With HSE06 on r2SCAN+rVV10 geometries, we obtain for a free-standing (001) slab of monoclinic (P21/c) ZrO2 with 6 cation layers (at +1.5% biaxial strain, bare) (remark: this method missed its lab check; the k-mesh can miss a band edge) an ionization energy from the bulk VBM averaged over both surfaces of 8.20 eV.